First-principles data

Q: What does RPBE//r²SCAN+rVV10 give for the etch step *Hf + *OH + HI(g) → *Hf-I + H2O(g) (HI turning OH into H2O) on aminated m-HfO₂(001) with 3.8 bridging NH₂ and 3.8 bridging OH per nm² (1.06 nm² surface cell) (remark: not checked against measurements; the surface is metastable, as it has a lower form)?
A: The pre-reaction adsorption energy, negative for a bound state is 0.18 eV.

Q: What does HSE06-D3(BJ)//r²SCAN+rVV10 give for the reaction OH* + aniline → NHPh* + H2O (surface group's replacement) on amorphous SiO₂ surface with an OH density of 4.1 nm⁻² (1.45 nm² surface cell) (remark: not checked against measurements; one patch of a glass that a learned potential made)?
A: The adsorption energy prior to reaction, negative for binding is -1.16 eV, the reaction energy after desorption of the gaseous product, relative to the separated reactants is 0.23 eV, the reaction energy ΔE, separated reactants → separated products, at the most favorable site found is 0.01 eV, the reaction energy ΔE, separated reactants → adsorbed products (before desorption) is -0.22 eV and the product desorption energy is 0.45 eV.